Calculated properties

HSE06+D3(BJ) gives a substitutional In impurity at the Sn site in S2Se2SnZr in C2/m, #12 (1 of 6 replaced) (remark: doubtful: it includes the strain energy of another functional's geometry) a substitution energy of 0.58 eV.
r2SCAN predicts that a substitutional I impurity at the Te site in CuGa2Te4 in P-42m, #111 (1 of 16 replaced) has a substitution energy of -0.43 eV.
PET-OMat-S (machine-learned potential) gives a substitutional Sc impurity at the Mo site in β-B2Mo (1 of 8 replaced) a substitution energy of -0.37 eV.
HSE06 predicts that a substitutional Pt impurity at the Pd site (13-fold site) in BPd3 in Pnma, #62 (1 of 24 replaced) (remark: doubtful: it includes the strain energy of another functional's geometry) has a substitution energy of -0.02 eV.
HSE06 predicts that V substituting for Ti (12-fold site) in Ti3B2 in P4/mbm (1 in 18) has a substitution energy of -0.43 eV.
r2SCAN predicts that a substitutional B impurity at the C site (next to 3 Nb and 1 Si) in C4Nb2SiTa in P3m1, #156 (1 of 16 replaced) has a substitution energy of 0.73 eV.
PBEsol predicts that a substitutional Tl impurity at the Ga site (next to 2 Ga, 6 Zn and 4 Zr) in Ga3Zn3Zr2 in Pmmm, #47 (1 of 12 replaced) has a substitution energy of 1.19 eV.
HSE06+D3(BJ) predicts that a substitutional Hg impurity at the Al site (next to 1 In and 3 Se) in AlGa2InSe4 in P3m1, #156 (1 of 6 replaced) (remark: doubtful: it includes the strain energy of another functional's geometry) has a substitution energy of 1.57 eV.
r2SCAN gives a substitutional Si impurity at the As site in AsIn3SSe2 in Pmn21, #31 (1 of 4 replaced) a substitution energy of 1.68 eV.
SevenNet-0 (machine-learned potential) gives Zr substituting for Sc in ScPdNi4 in F-43m (1 in 4) a substitution energy of -0.29 eV.
r²SCAN-L predicts that a substitutional Si impurity at the N site in GaInNSb in Pmn21, #31 (1 of 8 replaced) (remark: doubtful: it includes the strain energy of another functional's geometry) has a substitution energy of 0.15 eV.
r²SCAN+D3(BJ) gives a substitutional N impurity at the S site (site 5 of 7) in Mo2S7Se3W3 in Cm, #8 (1 of 14 replaced) (remark: doubtful) a substitution energy of 1.70 eV.
r²SCAN+D3(BJ) gives V substituting for Ti (site 2 of 2) in TiTaRu2 in Cmmm (1 in 6) a substitution energy of 1.42 eV.
HSE06 predicts that a substitutional vanadium impurity at the Ti site in HfO6Sr2Ti in C2/m, #12 (1 of 4 replaced) has a substitution energy of 1.99 eV.
r2SCAN predicts that a substitutional O impurity at the N site in MgNSr3 in Pm-3m, #221 (1 of 8 replaced) (remark: doubtful) has a substitution energy of -4.16 eV.
PBEsol predicts that a substitutional Se impurity at the I site (site 3 of 3) in Ba4I5P in P-1, #2 (1 of 15 replaced) has a substitution energy of 1.40 eV.
HSE06 predicts that a substitutional Bi impurity at the Al site (next to 6 Al and 8 Ru) in Al3Ru2 in I4/mmm, #139 (1 of 15 replaced) (remark: doubtful: it includes the strain energy of another functional's geometry) has a substitution energy of 2.68 eV.
SevenNet-0 (machine-learned potential) gives a substitutional Ti impurity at the Cr site in Cr2W in Fd-3m, #227 (1 of 16 replaced) a substitution energy of -0.24 eV.
PET-MAD-S 1.6 (machine-learned potential) gives a substitutional Al impurity at the Si site in B20 NiSi (1 of 16 replaced) a substitution energy of -1.00 eV.
SCAN+rVV10 gives Sb substituting for Se (site 1 of 3) in TaW3S2Se6 in P-6m2 (1 in 18) (remark: doubtful: it includes the strain energy of another functional's geometry) a substitution energy of 1.99 eV.
HSE06 gives a substitutional Nb impurity at the Ta site (next to 7 Al, 5 Cu, 1 Ta and 3 W) in Al4Cu4Ta3W in Cm, #8 (1 of 9 replaced) a substitution energy of -0.07 eV.
r2SCAN predicts that a substitutional Pb impurity at the In site in Hf3InN in Cmcm, #63 (1 of 6 replaced) has a substitution energy of 0.47 eV.
PET-OMat-S+D3(BJ) (machine-learned potential) predicts that a substitutional S impurity at the Se site (6-fold site) in rhombohedral Bi2Se3 (1 of 21 replaced) has a substitution energy of -0.17 eV.
PBEsol predicts that a substitutional Sc impurity at the Hf site in As4CaHfY2 in P2/m, #10 (1 of 4 replaced) has a substitution energy of -0.29 eV.
r²SCAN+D3(BJ)-ATM predicts that Cl substituting for Te in Zr6RuTe2 in P31m (1 in 6) has a substitution energy of 1.37 eV.
r²SCAN+rVV10 gives K substituting for Rb (8-fold site) in Rb3MgH5 in I4/mcm (1 in 12) (remark: doubtful: it includes the strain energy of another functional's geometry) a substitution energy of 0.01 eV.
r2SCAN gives a substitutional Sb impurity at the Pb site (site 2 of 3) in Pb6STe5 in P-3m1, #164 (1 of 24 replaced) (remark: doubtful) a substitution energy of 1.59 eV.
LDA predicts that a substitutional I impurity at the S site (site 3 of 3) in wurtzstannite Cu2S4SnZn (1 of 16 replaced) (remark: doubtful: it includes the strain energy of another functional's geometry) has a substitution energy of 1.19 eV.
r2SCAN gives a substitutional Cd impurity at the Mg site in AlMg2Y3 in P-3m1, #164 (1 of 12 replaced) a substitution energy of -0.57 eV.
HSE06 gives a substitutional Sb impurity at the Te site in Pb6S5Te in P2/m, #10 (1 of 4 replaced) (remark: doubtful: it includes the strain energy of another functional's geometry) a substitution energy of 1.52 eV.
BLYP gives P substituting for Te in Hg2STe in P-4m2 (1 in 8) (remark: doubtful: it includes the strain energy of another functional's geometry) a substitution energy of 0.58 eV.
r2SCAN gives a substitutional Sr impurity at the Ca site in Ag2BaCaZn2 in C2/m, #12 (1 of 4 replaced) a substitution energy of 0.25 eV.